{"formula": "W6Mg12O29N", "sg": "Cm", "xc": "r2SCAN+D3(BJ)", "maximum spin magnetic moment on a single atom [μ_B]": 0.630}